First-principles data

We ran ωB97X-D3(BJ) on gaseous IrO4⁻ (triplet, anion of: iridium tetroxide) and found that its net Hirshfeld charge on the Ir atom is 0.66 e, its Hirshfeld charge on each O atom is -0.41 e, its Hirshfeld Nα − Nβ for the Ir atom is 0.87 and its Hirshfeld spin population on each O atom is 0.28.

When gaseous IrF(CO)2⁺ (doublet, cation of: dicarbonylfluoroiridium) is calculated with ωB97X-D3(BJ), the net Hirshfeld charge on the Ir atom is 0.68 e, the net Hirshfeld charge on the F atom is -0.20 e, the least positive Hirshfeld partial charge among the CO ligands is 0.23 e, the max. signed Hirshfeld charge on one CO ligand is 0.28 e, the Hirshfeld Nα − Nβ for the Ir atom is 0.96 and the Hirshfeld Nα − Nβ for the F atom is 0.02.

We ran ωB97X-D3(BJ) on gaseous Ir(CO)(NO)⁻ (doublet, anion of: carbonyl(nitrosyl)iridium) and found that its net Hirshfeld charge on the Ir atom is -0.30 e, its carbonyl ligand Hirshfeld charge q(CO) is -0.33 e, its Hirshfeld charge on the nitrosyl ligand is -0.37 e, its Hirshfeld Nα − Nβ for the Ir atom is -0.13, its Hirshfeld spin population of the CO ligand is 0.18 and its Hirshfeld spin population on the nitrosyl ligand is 0.95.

We ran ωB97X-D3(BJ) on gaseous IrF2Cl⁺ (quartet, cation of: chlorodifluoroiridium) (remark: a ground state's spin is unsure) and found that its net Hirshfeld charge on the Ir atom is 0.86 e, its Hirshfeld charge on each F atom is -0.08 e, its net Hirshfeld charge on the Cl atom is 0.30 e, its Hirshfeld Nα − Nβ for the Ir atom is 1.95, its Hirshfeld spin population on each F atom is 0.28 and its Hirshfeld Nα − Nβ for the Cl atom is 0.50.

We ran ωB97X-D3(BJ) on gaseous Ir(CO)(CNMe) (name: carbonyl(methyl isocyanide)iridium) and found that its net Hirshfeld charge on the Ir atom is -0.13 e, its carbonyl ligand Hirshfeld charge q(CO) is -0.06 e, its Hirshfeld charge on the methyl isocyanide ligand is 0.18 e, its Hirshfeld Nα − Nβ for the Ir atom is 1.02, its Hirshfeld spin population of the CO ligand is -0.02 and its Hirshfeld spin population on the methyl isocyanide ligand is 0.00.

When gaseous IrCp(CO)(NMe3)⁺ (doublet, cation of: carbonyl(cyclopentadienyl)(trimethylamine)iridium) is calculated with ωB97X-D3(BJ), the net Hirshfeld charge on the Ir atom is 0.20 e, the Cp ligand charge (Hirshfeld) is 0.32 e, the carbonyl ligand Hirshfeld charge q(CO) is 0.07 e, the Hirshfeld charge on the trimethylamine ligand is 0.41 e, the Hirshfeld Nα − Nβ for the Ir atom is 0.57 and the Hirshfeld spin population of the cyclopentadienyl (Cp) group is 0.27.

We ran ωB97X-D3(BJ) on gaseous IrHF⁻ (triplet, anion of: fluorohydridoiridium) and found that its net Hirshfeld charge on the Ir atom is -0.38 e, its net Hirshfeld charge on the H atom is -0.19 e, its net Hirshfeld charge on the F atom is -0.43 e, its Hirshfeld Nα − Nβ for the Ir atom is 1.90, its Hirshfeld Nα − Nβ for the H atom is 0.02 and its Hirshfeld Nα − Nβ for the F atom is 0.08.

We ran ωB97X-D3(BJ) on gaseous Ir(MeCp)(C2H4)⁻ (doublet, anion of: (ethylene)(methylcyclopentadienyl)iridium) and found that its net Hirshfeld charge on the Ir atom is -0.02 e, its net charge on the methylcyclopentadienyl ligand from Hirshfeld population analysis is -0.51 e, its stockholder (Hirshfeld) charge on the coordinated ethene is -0.47 e, its Hirshfeld Nα − Nβ for the Ir atom is 0.74, its Hirshfeld ρ_spin(MeCp) is 0.19 and its Hirshfeld spin population on the ethylene ligand is 0.07.

When gaseous IrCp(PMe3) (name: (cyclopentadienyl)(trimethylphosphine)iridium) is calculated with ωB97X-D3(BJ), the net Hirshfeld charge on the Ir atom is -0.11 e, the Cp ligand charge (Hirshfeld) is -0.09 e, the Hirshfeld charge on the trimethylphosphine ligand is 0.19 e, the Hirshfeld Nα − Nβ for the Ir atom is 1.50, the Hirshfeld spin population of the cyclopentadienyl (Cp) group is 0.35 and the PMe3 Hirshfeld spin population is 0.15.

When gaseous Ir(C5Me5)(C2H4)2⁺ (doublet, cation of: bis(ethylene)(pentamethylcyclopentadienyl)iridium) is calculated with ωB97X-D3(BJ), the net Hirshfeld charge on the Ir atom is 0.27 e, the Hirshfeld charge on the pentamethylcyclopentadienyl ligand is 0.52 e, the least positive Hirshfeld charge on one ethylene ligand is 0.09 e, the most positive Hirshfeld charge on one ethylene ligand is 0.12 e, the Hirshfeld Nα − Nβ for the Ir atom is 0.42 and the Hirshfeld spin population on the pentamethylcyclopentadienyl ligand is 0.29.

When gaseous IrOF3⁻ (quartet, anion of: trifluorooxoiridium) is calculated with ωB97X-D3(BJ) (remark: a ground state's spin is unsure), the net Hirshfeld charge on the Ir atom is 0.35 e, the net Hirshfeld charge on the O atom is -0.36 e, the Hirshfeld q_min(F) is -0.39 e, the highest net charge on an individual fluorine atom from Hirshfeld population analysis is -0.30 e, the Hirshfeld Nα − Nβ for the Ir atom is 1.86 and the Hirshfeld Nα − Nβ for the O atom is 0.81.

We ran ωB97X-D3(BJ) on gaseous IrHF3⁺ (singlet, cation of: trifluorohydridoiridium) and found that its net Hirshfeld charge on the Ir atom is 0.95 e, its net Hirshfeld charge on the H atom is 0.14 e and its Hirshfeld charge on each F atom is -0.03 e.

We ran ωB97X-D3(BJ) on gaseous Ir(Me-amd)2⁺ (singlet, cation of: bis(N,N'-dimethylacetamidinato)iridium) (remark: a ground state's spin is unsure) and found that its net Hirshfeld charge on the Ir atom is 0.29 e and its Hirshfeld charge on each N,N'-dimethylacetamidinato ligand is 0.36 e.

When gaseous IrBr(CO)⁺ (doublet, cation of: bromo(carbonyl)iridium) is calculated with ωB97X-D3(BJ), the net Hirshfeld charge on the Ir atom is 0.56 e, the net Hirshfeld charge on the Br atom is 0.21 e, the carbonyl ligand Hirshfeld charge q(CO) is 0.23 e, the Hirshfeld Nα − Nβ for the Ir atom is 0.78, the Hirshfeld Nα − Nβ for the Br atom is 0.23 and the Hirshfeld spin population of the CO ligand is -0.01.

We ran ωB97X-D3(BJ) on gaseous IrMe(CO)3⁺ (doublet, cation of: tricarbonyl(methyl)iridium) and found that its net Hirshfeld charge on the Ir atom is 0.38 e, its Hirshfeld partial charge on the methyl (Me) ligand is -0.02 e, its least positive Hirshfeld partial charge among the CO ligands is 0.18 e, its max. signed Hirshfeld charge on one CO ligand is 0.23 e, its Hirshfeld Nα − Nβ for the Ir atom is 0.96 and its Hirshfeld spin on the Me ligand is 0.02.

We ran ωB97X-D3(BJ) on gaseous IrCp(PMe3)⁺ (doublet, cation of: (cyclopentadienyl)(trimethylphosphine)iridium) and found that its net Hirshfeld charge on the Ir atom is 0.21 e, its Cp ligand charge (Hirshfeld) is 0.32 e, its Hirshfeld charge on the trimethylphosphine ligand is 0.47 e, its Hirshfeld Nα − Nβ for the Ir atom is 0.67, its Hirshfeld spin population of the cyclopentadienyl (Cp) group is 0.25 and its PMe3 Hirshfeld spin population is 0.08.

When gaseous Ir(CO)⁺ (triplet, cation of: carbonyliridium) is calculated with ωB97X-D3(BJ), the net Hirshfeld charge on the Ir atom is 0.76 e, the carbonyl ligand Hirshfeld charge q(CO) is 0.24 e, the Hirshfeld Nα − Nβ for the Ir atom is 1.96 and the Hirshfeld spin population of the CO ligand is 0.04.

When gaseous IrOBr4⁻ (triplet, anion of: tetrabromooxoiridium) is calculated with ωB97X-D3(BJ), the net Hirshfeld charge on the Ir atom is 0.32 e, the net Hirshfeld charge on the O atom is -0.19 e, the Hirshfeld charge on each Br atom is -0.28 e, the Hirshfeld Nα − Nβ for the Ir atom is 0.93, the Hirshfeld Nα − Nβ for the O atom is 0.86 and the Hirshfeld spin population on each Br atom is 0.05.

We ran ωB97X-D3(BJ) on gaseous IrFCl2⁻ (doublet, anion of: dichlorofluoroiridium) and found that its net Hirshfeld charge on the Ir atom is 0.04 e, its net Hirshfeld charge on the F atom is -0.36 e, its Hirshfeld q_min(Cl) is -0.36 e, its highest net charge on an individual chlorine atom from Hirshfeld population analysis is -0.32 e, its Hirshfeld Nα − Nβ for the Ir atom is 0.85 and its Hirshfeld Nα − Nβ for the F atom is 0.07.

When gaseous Ir(thd) (name: (2,2,6,6-tetramethyl-3,5-heptanedionato)iridium) is calculated with ωB97X-D3(BJ), the net Hirshfeld charge on the Ir atom is 0.04 e and the Hirshfeld charge on the 2,2,6,6-tetramethyl-3,5-heptanedionato ligand is -0.05 e.

We ran ωB97X-D3(BJ) on gaseous IrCp(C2Me2)(CO)⁻ (doublet, rearranged, anion of: (2-butyne)(carbonyl)(cyclopentadienyl)iridium) and found that its net Hirshfeld charge on the Ir atom is 0.07 e and its Hirshfeld Nα − Nβ for the Ir atom is 0.58.

We ran ωB97X-D3(BJ) on gaseous Ir(CO)(PF3) (name: carbonyl(trifluorophosphine)iridium) and found that its net Hirshfeld charge on the Ir atom is -0.14 e, its carbonyl ligand Hirshfeld charge q(CO) is 0.04 e, its sum of Hirshfeld atomic charges over the PF₃ ligand is 0.10 e, its Hirshfeld Nα − Nβ for the Ir atom is 1.01, its Hirshfeld spin population of the CO ligand is -0.01 and its Hirshfeld spin population on the trifluorophosphine ligand is 0.00.

We ran ωB97X-D3(BJ) on gaseous IrH(CO)⁺ (doublet, cation of: carbonylhydridoiridium) and found that its net Hirshfeld charge on the Ir atom is 0.69 e, its net Hirshfeld charge on the H atom is 0.07 e, its carbonyl ligand Hirshfeld charge q(CO) is 0.24 e, its Hirshfeld Nα − Nβ for the Ir atom is 0.99, its Hirshfeld Nα − Nβ for the H atom is 0.00 and its Hirshfeld spin population of the CO ligand is 0.01.

When gaseous IrBr (name: iridium monobromide) is calculated with ωB97X-D3(BJ), the net Hirshfeld charge on the Ir atom is 0.15 e, the net Hirshfeld charge on the Br atom is -0.15 e, the Hirshfeld Nα − Nβ for the Ir atom is 1.89 and the Hirshfeld Nα − Nβ for the Br atom is 0.12.